Simulation summary

$\mathrm{Ge_{In}}$ (site 5 of 5) in In$_{5}$SnSb$_{3}$Te (P1, triclinic) (on 1 of 15 sublattice sites) was studied in PET-OMat-S (machine-learned potential), where its substitution energy equals 0.8 eV.

$\mathrm{Au_{Co}}$ in CsCl-type cobalt monosilicide (Pm-3m, cubic) (on 1 of 16 sublattice sites) was studied in r2SCAN+rVV10, where its substitution energy equals 4.0 eV.

$\mathrm{Lu_{Sr}}$ in tetragonal strontium hafnate (I4/mcm, tetragonal) (on 1 of 6 sublattice sites) was studied in AM05 (remark: doubtful: it includes the strain energy of another functional's geometry), where its substitution energy equals 2.5 eV.

$\mathrm{Cu_{Pd}}$ in Mg$_{5}$PdZn$_{2}$ (Fmmm, orthorhombic) (on 1 of 4 sublattice sites) was studied in rev-vdW-DF2 (remark: doubtful: it includes the strain energy of another functional's geometry), where its substitution energy equals 1.4 eV.

$\mathrm{Zr_{Hf}}$ in HfPtAl (P-62c, hexagonal) (on 1 of 12 sublattice sites) was studied in PET-OMAD-S (machine-learned potential), where its substitution energy equals 0.0 eV.

Within r²SCAN, $\mathrm{Cd_{Al}}$ (site 2 of 3) in La$_{2}$PtCu$_{3}$Al$_{4}$ (P-4m2, tetragonal) (on 1 of 16 sublattice sites) is found to have a substitution energy of 0.7 eV.

Li substituting for B (6-fold site) in alpha-B (R-3m) (1 in 48) was studied in HSE06, where its substitution energy equals 4.2 eV.

$\mathrm{Sb_{Zr}}$ (site 1 of 4) in Zr$_{5}$Te$_{6}$ (P-3m1, trigonal) (on 1 of 15 sublattice sites) was studied in SOGGA11 (remark: doubtful: it includes the strain energy of another functional's geometry), where its substitution energy equals 3.7 eV.

Within PBEsol, Ge substituting for Sn (4-fold site) in SrMg2Sn2 (Cmme) (1 in 12) is found to have a substitution energy of 0.2 eV.

Li substituting for Zn (next to 4 Se) in HgZnSeTe (P-4m2) (1 in 8) was studied in vdW-DF2 (remark: doubtful: it includes the strain energy of another functional's geometry), where its substitution energy equals -0.7 eV.

Within rMS-RPBEl, $\mathrm{W_{Ta}}$ (site 1 of 2) in 4Hc-tantalum diselenide (P6$_{3}$mc, hexagonal) (on 1 of 12 sublattice sites) (remark: doubtful: it includes the strain energy of another functional's geometry) is found to have a substitution energy of 0.9 eV.

Within r²SCAN, $\mathrm{W_{Cr}}$ in CrGaAl$_{2}$ (I4/mmm, tetragonal) (on 1 of 8 sublattice sites) is found to have a substitution energy of 0.4 eV.

Within HSE06, $\mathrm{C_{N}}$ (site 2 of 4) in ordered Sc$_{0.875}$Ga$_{0.125}$N (C2/m, monoclinic) (on 1 of 24 sublattice sites) (remark: doubtful: it includes the strain energy of another functional's geometry) is found to have a substitution energy of 4.5 eV.

Within LDA, Sn substituting for Hf (site 5 of 5) in Hf5Se7Te3 (P3m1) (1 in 15) (remark: doubtful: it includes the strain energy of another functional's geometry) is found to have a substitution energy of 3.1 eV.

Within optB88-vdW, $\mathrm{Sb_{Sn}}$ (site 1 of 2) in ZrSnS$_{3}$Se (P3m1, trigonal) (on 1 of 6 sublattice sites) (remark: doubtful: it includes the strain energy of another functional's geometry) is found to have a substitution energy of 1.0 eV.

Within vdW-DF2, Cr substituting for V (6-fold site) in Ta4V9 (R-3m) (1 in 36) is found to have a substitution energy of -0.1 eV.